DFT results

ZnCdGe2O6 in R3 by r2SCAN+D3(BJ) (remark: doubtful: it includes the strain energy of another functional's geometry) => E_form -1.7 eV/atom
intermetallic Ho2NiGa10 in I4/mmm by DFT-PBE => E_form -0.3 eV/atom
zinc tin lead oxide ZnSnPb2O4 in I4mm by DFT (LDA) (remark: doubtful: it includes the strain energy of another functional's geometry) => E_form -1.3 eV/atom
Ba2AuSbS4 in Pmmm by DFT-r2SCAN => E_form -1.1 eV/atom